{"compound": "C13H13N3O", "space_group": "Pc", "method": "r2SCAN+rVV10", "volume per atom [Å³ per atom]": 9}
{"compound": "CaNiAgGe", "space_group": "P4/nmm", "method": "DFT (r2SCAN)", "interband part of Im ε(ω) at a photon energy of 3 eV": 6.1, "interband part of Im ε(ω) at a photon energy of 5 eV": 4.7}
{"compound": "SrScAu2", "space_group": "Fm-3m, cubic", "system": "Mössbauer signal from 197Au nuclei", "method": "DFT (r2SCAN)", "quadrupole splitting (QS) at the Au site [mm/s]": 0.00}
{"compound": "Cs2Zn3ScF12", "space_group": "R-3m, rhombohedral", "method": "DFT (r2SCAN)", "interband part of Im ε(ω) at a photon energy of 3 eV": 0.10, "interband part of Im ε(ω) at a photon energy of 5 eV": 0.02}
{"compound": "Y2P4O13", "space_group": "C222_1, orthorhombic", "method": "DFT (r2SCAN)", "Eg (r2SCAN, no SOC) [eV]": 6.43}
{"compound": "KBC3F5", "space_group": "P21/c", "method": "DFT (r2SCAN)", "electron band mass [mₑ]": 7.30}
{"compound": "TiNb3O6", "space_group": "R-3, rhombohedral", "method": "r2SCAN+U", "mean Ti Bader volume [Å³]": 7.1, "mean Nb Bader volume [Å³]": 12.1, "mean O Bader volume [Å³]": 13.9}
{"compound": "RhCu6", "space_group": "R-3m, rhombohedral", "method": "DFT (r2SCAN)", "plasma energy ħω_p [eV]": 4.76, "root-mean-square Fermi velocity [×10⁵ m/s]": 5.80, "ρλ [×10⁻¹⁶ Ω m²]": 13.1, "smallest intraband plasma frequency [eV]": 3.92, "largest principal plasma frequency [eV]": 5.13, "electrical resistivity times electron mean free path (ρ·λ) for transport along the best axis [×10⁻¹⁶ Ω m²]": 11.4}